{"compound": "(20-21) CaTe surface", "space_group": "P63/mmc", "method": "r2SCAN", "surface energy [J/m²]": 0.58}